DFT results

r2SCAN+rVV10 run on HfTiCoNi intermetallic [Amm2, no. 38], in the unit cell of HfZrCoNi finished: D(E) averaged from about 0.2 eV below to about 0.2 eV above EF = 0.906 states/eV per atom, Fermi-surface average of vF = 2.529 10⁵ m/s
r2SCAN run on CaGa2O4 [P21/m] finished: CBM effective mass = 0.35 m0
HSE06 run on TaSnSe2 (tantalum tin selenide) [P-6m2, no. 187], -1.5% axial strain in the [1-100] direction (remark: without LO-TO splitting) finished: highest optical phonon frequency at Γ = 293 1/cm
PBEsol+DMFT run on tetragonal Fe2B [I4/mcm], at 16 GPa finished: largest persistent d-electron local moment in the paramagnet = 0.857 Bohr magnetons, maximum equal-time d-shell moment = 1.929 Bohr magnetons, effective mass enhancement = 2.109